Calculated properties

S-decorated Σ11 (332)[1-10] STGB of FCC Cu, interstitial, 0.83 solute atoms/nm²; LAK + Landauer transport (remark: the same calculation in r2SCAN missed its lab check on pure metals' clean boundaries; may not be converged); impurity-induced excess boundary resistance (resistance × area) 0.099 fΩ m²; resistance-area product 0.285 fΩ m²; mean electron reflectivity 24.2 %; areal Landauer conductance 0.8486 ×10¹⁵ S/m²